We ran r²SCAN+rVV10 on amorphous Si₀.₇₁Ca₀.₂₉O₁.₇₁ (remark: a learned potential made the glass; this method failed its lab check; its conductivities tend to be low) and found that its thermal conductivity (Allen-Feldman, 600 K) is 0.945 W/(m·K).

We ran r²SCAN+rVV10 on amorphous N₀.₃₈Si₀.₃₆B₀.₂₆ (2.853 g/cm3) (remark: a learned potential made the glass) and found that its elastic modulus is 220.006 GPa, its average distance between bonded atoms is 1.789 Å, its ΔEf is -0.539 eV per atom and its scalar pressure is 7.387 GPa.